As1 Sc3 Te3 (P63/m) | r2SCAN+rVV10 | plasma energy 0.82 eV | rms electron group velocity at E_F 3.24 ×10⁵ m/s | product of electrical resistivity ρ and carrier mean free path λ 299 ×10⁻¹⁶ Ω m² | plasma frequency along the direction where it is lowest 0.43 eV | maximum Drude plasma frequency 1.28 eV | ρ × λ (best axis) 124 ×10⁻¹⁶ Ω m²
Sc-Zr-In compound Sc2ZrIn (P4/mmm) | r²SCAN | net magnetic moment μ 0.59 μB per atom
MgCr2Pd9 (P4/mmm) | r²SCAN | calculated E_gap 0.00 eV
Ba-Sr-Ca compound BaSr2Ca6 (P42/mnm) | r²SCAN | formation enthalpy 0.03 eV atom⁻¹